Simulation summary

PBE+D3(BJ) predicts that TiSnS2Se2 (P2/m) has a formation energy per atom of -0.8 eV atom⁻¹.